Crystal & Space group & Case & Theory & Remark & Reciprocal of the direction-averaged inverse hole effective mass [m₀] \\
\hline
Ca1 Cl1 O1 & C2/m & - & r2SCAN+rVV10 & - & 2.432 \\
Br5 Cl1 Cs2 Ge1 & I4mm & - & GGA-PBEsol & doubtful & 1.118 \\
Al2 As1 B3 P4 & R3m & - & r²SCAN & - & 0.394 \\
Ba4 Cl1 Sb1 Te2 & I4/mmm & - & r²SCAN & - & 0.411 \\
Al1 As1 Se1 Sn1 & P3m1 & - & GGA-PBEsol & - & 0.303 \\
K1 Na1 P2 Zn2 & P$\bar{3}$m1 & - & LDA & - & 0.204 \\
FrBa2F5 & I4/mmm & - & HSE & doubtful & 1.320 \\
KLaZr2O6 & P4/mmm & - & r²SCAN & doubtful: two programs disagree under PBEsol & 1.391 \\
Au1 H4 N1 S4 W1 & I$\bar{4}$ & - & vdW-DF2 & doubtful & 3.046 \\
Hg1 Pb2 Te6 Zn3 & P3m1 & - & GGA-PBEsol & - & 0.217 \\
Mg1 S2 Sn1 & P6$_{3}$mc & - & MS2 & - & 0.788 \\
Cd1 Mg1 S1 Se1 & P3m1 & 1.5 GPa & WC & - & 0.491 \\